Computed values

Ta(CH$_{3}$)$_{3}$Cl$_{2}$ + SiH$_{4}$ → Ta(SiH$_{3}$)(CH$_{3}$)$_{3}$Cl + HCl (silylation, gas phase) / ωB97X-D3(BJ) / interatomic distance R(Ta-Si) of the newly created bond in the first product 2.58 angstrom / Ta–Si Mayer bond order in the first product (new bond) 1.01 / first product's Hirshfeld charge on tantalum 0.59 e / H–Cl internuclear separation for the new bond in the second-listed product 1.28 angstrom / Mayer bond order of the second product's new hydrogen–chlorine bond 0.99